Calculated properties

DFT (r2SCAN) run on CoMn6Ni in P-6m2, 2 + 2 superlattice finished: density of states N(E) averaged over approximately E_F ± 0.4 eV = 1.230 states/eV per atom
DFT (r2SCAN) run on In2Rh in P4/mmm finished: lattice parameter a = 4.599 Å, unit cell dimension c = 3.007 Å, D_calc = 8.684 g/cm³, mean distance to the closest neighbouring atom = 2.747 Å, average distance between Rh and its 10 nearest neighbours = 2.799 Å
HSE03 run on F2NpO2, isolated sheet, two layers, parallel, O over O finished: electron affinity (EA) = 6.22 eV
DFT-PBEsol run on Cd3Hg3S4Se2 in P1, 1 + 1 superlattice (remark: doubtful: two programs disagree under PBEsol) finished: cell volume per atom = 26.3 Å3/atom
DFT (r2SCAN) run on CuSnU in P6_3/mmc finished: magnetic moment per atom = 1.01 μ_B/atom
optB88-vdW run on quaternary Heusler CoFeGaMn in F-43m, 1 + 1 superlattice finished: spectral reflectance at 589 nm = 67.00 %, refractive index at 589 nm = 4.584, extinction coefficient k at 589 nm = 4.939, refractive index at 193 nm = 1.572, extinction coefficient k at 193 nm = 1.910
DFT (r2SCAN) run on In4TeS in Cm, 1 + 1 superlattice finished: heat of formation = -0.32 eV per atom
BLYP run on Hf4MnFe3 in P4/mmm (remark: doubtful: the average over energy may be far from the value at the Fermi level itself, and can even change the other way) finished: density of states N(E) averaged over approximately E_F ± 0.4 eV = 0.645 states/eV per atom
r2SCAN+rVV10 run on Zr3Sn in P63/mmc (remark: doubtful: it includes the strain energy of another functional's geometry) finished: heat of formation = -0.42 eV per atom
PET-OMat-S (machine-learned potential) run on S2SeTeZn4 in I-4, 1 + 1 superlattice finished: G_VRH = 27.93 GPa, Hill Young's modulus E_H = 72.03 GPa, highest Γ-point phonon frequency of the simulation cell = 282.7 cm^-1, ν_H = 0.289, longitudinal wave speed c_L in a polycrystal = 4.447 km/s, v_t (polycrystal) = 2.420 km/s
optB86b-vdW run on BaMg2Pt in Cmcm (remark: doubtful: it includes the strain energy of another functional's geometry) finished: heat of formation = -0.60 eV per atom
PET-MAD-S 1.6 (machine-learned potential) run on Ru3Ti4W in P4/mmm finished: elastic stiffness c44 = 66.33 GPa, ν_H = 0.286, longitudinal wave speed c_L in a polycrystal = 5.462 km/s, v_t (polycrystal) = 2.993 km/s, elastic-constant Debye temperature T_D = 403.8 K
PET-MAD-S 1.6 (machine-learned potential) run on CNZr2 in Pmmm, 3 + 3 superlattice finished: G_VRH = 150.3 GPa, Hill Young's modulus E_H = 365.1 GPa, ν_H = 0.215, longitudinal wave speed c_L in a polycrystal = 7.776 km/s, v_t (polycrystal) = 4.687 km/s, elastic-constant Debye temperature T_D = 662.2 K
DFT-PBEsol run on Zn2SeS in P3m1, 4 + 4 superlattice finished: cell volume per atom = 20.8 Å3/atom
r2SCAN+SOC run on Cu2Ga2HfZr in P-3m1, 1 + 1 superlattice finished: calculated band gap = 0.00 eV
HSE12 run on MgO6Si2Sn, isolated sheet, two layers, parallel, Sn over Mg (remark: doubtful) finished: electron affinity (EA) = 0.62 eV